Calculated properties

Compound & Functional & Enthalpy of formation [eV/atom] & measured \\
\hline
cubic germanium telluride & DFT (PBE) & -0.1 & GeTe (R3m): formation enthalpy = -32.64 kJ/mol, or -0.16912 eV/atom (298 K) \\